RPBE ΔSCF on r2SCAN+rVV10 geometries run on clean (111) surface of rhodium, surface Rh atom (bonded to 9 Rh, and to Nb of the adsorbate; 0.1 Å below the adsorbate-free surface's top heavy atom) beside intact adsorbed NbCl5, surface concentration Γ = 1.01 nm⁻² (remark: its lab check passed, but had no case like this; at best metastable, as a reacted form is lower) finished: Rh 3d5/2 core-electron binding energy (CEBE) from EF on a scale anchored to one measured line = 307.05 eV, XPS chemical shift of Rh 3d5/2 from the substrate component = -0.17 eV